(100) D022 Ni$_{3}$V surface (No. 139), 3.5 Å thin film by WC -> E$_{vac}$ − E$_{F}$ 4.40 eV
CuPtHf$_{2}$, (110) slab, ≈9-Å-thick layer by DFT-PBE -> E$_{vac}$ − E$_{F}$ 4.01 eV
AlCu (R-3m), (10-10) surface, 4.0 Å film by revPBE -> E$_{vac}$ − E$_{F}$ 4.16 eV
(001) B20 RuSi surface, 21.3 Å thin film by DFT-PBEsol -> E$_{vac}$ − E$_{F}$ 4.75 eV